Calculated properties

Within r2SCAN+rVV10, the (02-21) face of rhombohedral Rh3Se8 (space group R-3, No. 148) is found to have a surface energy of 0.9 J/m².
Within r²SCAN, the (102) face of tetragonal Pt2SeS (space group P-4m2, No. 115) (remark: may be polar) is found to have a surface energy of 0.9 J/m².
Within r²SCAN, the (001) face of tetragonal LiCu2SbS4 (space group I-42m, No. 121) is found to have a surface energy of 0.4 J/m².
Within r²SCAN, the (110) face of tetragonal Cu2MgSnTe4 (space group I-42m, No. 121) (remark: may be polar) is found to have a surface energy of 0.4 J/m².
Within r²SCAN, the (102) surface of LiLaO2 (space group P21/c) is found to have a surface energy of 0.8 J/m².
Within r2SCAN+rVV10, the (110) face of low-temperature argyrodite Ag9GaSe6 is found to have a surface energy of 0.5 J/m².
The (011) face of orthorhombic Y3Zn4Si4 (space group Immm, No. 71) was studied in r²SCAN, where its surface energy equals 1.0 J/m².
The (30-2) face of monoclinic Zr2Ta3Si4 (space group P21/c, No. 14) was studied in r²SCAN, where its surface energy equals 2.4 J/m².